Calculated properties

Formula  Symmetry  Method  Bulk modulus K [GPa]
double perovskite LiSr2ReO6  Fm-3m  DFT-PBEsol  104